Calculated properties

formula, system, functional, remark, work function of the surface without the monolayer [eV]
bare Cu(100) surface, "ordered monolayer of the thiol C4H10S (R-SH → RS* + ½ H2, R = butyl), grafting density 3.94 molecules/nm², 1 per simulation cell", r2SCAN+rVV10 on rev-vdW-DF2 geometries, not checked against measurements, 4.66